First-principles data

[DFT (PBEsol)] NbSiC2 [R3m, No. 160]: volume = 12.1 Å³/atom
[DFT (PBEsol)] Ba2CaF6 [P-3m1]: volume = 17.3 Å³/atom
[r2SCAN+D3(BJ)] Ga2SeS [P3m1]: volume = 22.9 Å³/atom
[DFT-LDA] YSc3InN5 [Cm, No. 8]: volume = 11.8 Å³/atom